Computed values

Al(C2H5)2(dmap) adsorbed on Al-terminated Ni2Al3(10-11), dmap: 1-dimethylamino-2-propoxide by rev-vdW-DF2 → length of the C–O bond in the adsorbed state 1.44 Å, maximum C–N bond distance in the adsorbate 1.49 Å